{"formula": "amorphous Sr0.8Hf0.2O1.2 on GaN", "xc": "r2SCAN with hybrid band edges", "remark": "a learned potential made the glass", "ΔEv (barrier for holes) [eV]": 0.124}
{"formula": "Bi(0001) on Nb2O5(100) (B-type pentoxide structure)", "xc": "r2SCAN+rVV10 with HSE06 band edges", "n-type Schottky barrier height [eV]": 0.32}
{"formula": "largely disordered Ba3Pt–ZrO2 interface, interfacial oxygen 2 nm⁻²", "xc": "r2SCAN with HSE06 band edges", "remark": "a learned potential made the glass; doubtful", "p-type Schottky barrier height [eV]": 4.408}
{"formula": "interface between TiN (001) and PbO (001)", "xc": "r2SCAN+rVV10", "remark": "this method failed its lab check", "interface separation energy [J m⁻²]": 0.38, "interfacial work of adhesion (bounded above by 2γ of the metal) [J m⁻²]": 0.38, "contact angle [°]": 142}
{"formula": "F-43m ErNiSb(110) on I-42d AgInS2(101)", "xc": "r2SCAN+rVV10 with HSE06 band edges", "remark": "4f levels left out", "valence band offset (ErNiSb relative to AgInS2) [eV]": 1.20, "conduction band offset (ErNiSb relative to AgInS2) [eV]": 0.15}
{"formula": "TaIr3 on AlGaN2(0001)", "xc": "r2SCAN with HSE06 band edges", "remark": "this method failed its lab check", "n-type Schottky barrier height [eV]": 2.29, "p-type Schottky barrier height [eV]": 1.89}
{"formula": "interface between CoAl (110) and NaCl (001)", "xc": "r2SCAN+rVV10 with HSE06 band edges", "n-type Schottky barrier height [eV]": 2.97}
{"formula": "film of Hf2Ge (101) on Ti2AlN (0001)", "xc": "r2SCAN+rVV10", "work of separation per unit area [J m⁻²]": 3.79, "shortest distance across the interface [Å]": 2.59, "contact potential [eV]": -1.37}
{"formula": "Y2C/SiGe (110) contact", "xc": "DFT (r2SCAN)", "interfacial energy σ [J m⁻²]": -0.32}
{"formula": "film of Re (10-10) on HgPo (100)", "xc": "r2SCAN+rVV10", "work of separation per unit area [J m⁻²]": 2.50, "shortest distance across the interface [Å]": 2.78, "contact potential [eV]": -0.15}
{"formula": "LaPd5/c-BN (001) contact", "xc": "r2SCAN with HSE06 band edges", "remark": "this method failed its lab check", "n-type Schottky barrier height [eV]": 4.14, "p-type Schottky barrier height [eV]": 1.64}
{"formula": "Cu (100) deposited on YAlO3 (100)", "xc": "r2SCAN+rVV10 with HSE06 band edges", "remark": "this method failed a lab check: a barrier's change between two metals on one substrate", "n-type Schottky barrier height [eV]": 2.99, "p-type Schottky barrier height [eV]": 4.37}
{"formula": "Mo3S4/H-terminated diamond (110) contact", "xc": "r2SCAN with HSE06 band edges", "remark": "this method failed its lab check", "n-type Schottky barrier height [eV]": 4.94, "p-type Schottky barrier height [eV]": 0.36}
{"formula": "film of ScRh3 (110) on BiFeO3 (11-20)", "xc": "r2SCAN+rVV10", "shortest distance across the interface [Å]": 2.02, "interface dipole Δ [eV]": -1.42}
{"formula": "film of IrO2 (110) on LaBi (100)", "xc": "r2SCAN+rVV10", "work of separation per unit area [J m⁻²]": 2.80, "shortest distance across the interface [Å]": 2.26, "contact potential [eV]": 2.38}
{"formula": "Aea2 Si2CN4(100) on P63/mmc Co(10-11), which rearranged", "xc": "r2SCAN+rVV10", "remark": "an idealized interface; this method failed its lab check", "static (relaxed-ion) inverse interfacial capacitance [m²/F]": -1.7, "ΔEOT in the static (relaxed-ion) limit [Å]": -0.6}
{"formula": "Pbca HfO2(001) on I4/mmm Ba2ZrS4(001)", "xc": "r2SCAN+rVV10 with HSE06 band edges", "valence band offset (HfO2 relative to Ba2ZrS4) [eV]": -1.20, "conduction band offset (HfO2 relative to Ba2ZrS4) [eV]": 3.45}
{"formula": "film of InGaAs2 (100) [zincblende (110)] on cubic GeTe (110)", "xc": "r2SCAN+rVV10", "work of separation per unit area [J m⁻²]": 0.82, "shortest distance across the interface [Å]": 2.67, "interface dipole Δ [eV]": 0.00}
{"formula": "film of WO3 (001) on Si (100)", "xc": "r2SCAN+rVV10", "work of separation per unit area [J m⁻²]": 2.52, "shortest distance across the interface [Å]": 1.68, "interface dipole Δ [eV]": 1.25}
{"formula": "Hf0.7Ta0.3O1.31N0.56 on 1L-MoS2", "xc": "dielectric-dependent PBE0", "remark": "a learned potential made the glass; this method failed its lab check", "computed Eg (insulator) [eV]": 3.981}
{"formula": "film of YOF (0001) on Sb2Te2Se (0001)", "xc": "r2SCAN+rVV10", "work of separation per unit area [J m⁻²]": 0.23, "shortest distance across the interface [Å]": 3.25, "interface dipole Δ [eV]": 0.05}
{"formula": "GaP (110)/cubic ZnS (110) heterostructure", "xc": "r2SCAN+rVV10", "remark": "this method missed its lab check", "conduction band offset (GaP relative to ZnS) [eV]": -0.02}
{"formula": "PbHf0.25Ge0.75O3/NaNb0.25Sb0.75O3 heterojunction grown on PbHf0.25Ge0.75O3(001)", "xc": "a dielectric-dependent hybrid+SOC", "valence band offset (PbHf0.25Ge0.75O3 relative to NaNb0.25Sb0.75O3) [eV]": 1.425, "computed energy gap of PbHf0.25Ge0.75O3 [eV]": 3.110, "computed energy gap of NaNb0.25Sb0.75O3 [eV]": 4.285}
{"formula": "C2/c Cu6Sn5(001) on F-43m CdTe(110)", "xc": "r2SCAN+rVV10 with HSE06 band edges", "remark": "this method failed a lab check: a barrier's change between two metals on one substrate", "n-type Schottky barrier height [eV]": 0.41, "p-type Schottky barrier height [eV]": 0.88}